compound	symmetry	functional	remark	result
Ag2CuPO4	P1	r2SCAN	signs depend on the cell's orientation	piezoelectric stress coefficient e31 -0.19 C/m2; piezoelectric stress coefficient e32 0.34 C/m2; piezoelectric stress coefficient e33 -0.06 C/m2; piezoelectric stress coefficient e34 0.44 C/m2; piezoelectric stress coefficient e35 0.07 C/m2; piezoelectric stress coefficient e36 -0.30 C/m2
Cd4SeS3	Pmn21	r2SCAN+rVV10	-	average on-site harmonic force constant for cadmium 96 N/m; average on-site harmonic force constant for selenium 122 N/m; average on-site harmonic force constant for sulfur 127 N/m
KNaC2	Pnma	r2SCAN	-	optical dielectric constant 2.68; vibrational part of the static dielectric constant 3.90; optical index n 1.64; optical anisotropy Δn 0.143; normal-incidence reflectivity from ε∞ 0.058; optical polarizability 6.55 Å³ per formula unit
double perovskite Ba2ScSbO6	-	r2SCAN	-	pressure coefficient dω/dp of the highest optical phonon 7.4 cm-1/GPa; Grüneisen parameter γi of the highest-wavenumber mode 1.52; minimum mode Grüneisen parameter for frequencies at or above 50 cm-1 0.7; bulk modulus (K) 154 GPa